DFT results

Crystal; Case; Functional; Remark; Surface stress along the cell's 5.09 Å edge (positive if tensile) [N/m]; Surface stress perpendicular to the cell's 5.09 Å edge (positive if tensile) [N/m]; Magnitude of the shear surface stress along the cell's 5.09 Å edge [N/m]
free-standing (010) slab of monoclinic (P21/c) HfO2 with 8 cation layers; uncovered surfaces; r2SCAN+rVV10; not checked against measurements; 0.95; 5.06; 0.32